Simulation summary

AsRh<sub>2</sub>Si (space group Pmc2<sub>1</sub>)
functional: GGA-PBEsol
remark: without LO-TO splitting
maximum zone-center phonon frequency (no LO-TO splitting): 393 1/cm

Pd2NiSiGe2 (space group P-4m2)
functional: MACE-MPA-0 (machine-learned potential)
remark: without LO-TO splitting
maximum zone-center phonon frequency (no LO-TO splitting): 266 1/cm